Computed values

formula & system & method & remark & result \\
\hline
amorphous ternary oxide containing indium and gallium in a mole ratio of 1 to 2 & Ga atom (neighbours O at 1.87, 1.88, 1.92, 1.97 and 2.06 Å; nearest metal Ga at 2.87 Å; 2.35 Å from the defect) at interstitial H (charge +1; as a hydroxyl; nearest metals Ga at 2.3 Å, Ga at 2.4 Å, In at 2.8 Å, Ga at 3.0 Å and Ga at 3.0 Å) & r2SCAN & such values missed their lab check; a learned potential made the glass & quadrupole coupling C_Q of ⁷¹Ga -17.6 MHz; field-gradient asymmetry η 0.18 \\
a-InGaZnO (In:Ga:Zn = 1:4:1) & Ga atom (bonded to 4 O; to 5 O without the defect; 2.77 Å from the defect) at interstitial H (charge -1; as H on metal; nearest metals Ga at 1.6 Å, Zn at 2.4 Å, Ga at 2.8 Å, Zn at 2.9 Å and Ga at 3.0 Å) & LAK on r²SCAN geometries & such values missed their lab check; a learned potential made the glass; usually not the lowest form at this charge & quadrupole coupling C_Q of ⁷¹Ga -18.3 MHz \\
a Si vacancy with added 2 H near the interface of Si4O5N2 on Si(001) & 1.0 Å into the Si from interface 1 & HSE06 & one site in one model; its rebonding leaves an atom further out short of a bond; not checked against measurements & binding energy (positive if bound) relative to 2 free H atoms (charge +2 before and after) 5.68 eV \\
aqueous-phase oxidation of the silicon–hydrogen bond in SiH(OH)$_{2}$-H by peroxyacetic acid & 3 further explicit waters, etchant at 1 mol/L, multistep oxidation & ωB97M-V/C-PCM//B3LYP-D4 & this method missed its lab check; the change with temperature is unreliable & log10 of the Eyring rate per bond in s⁻¹ (80 °C, 1 mol/L of etchant) -4.5 \\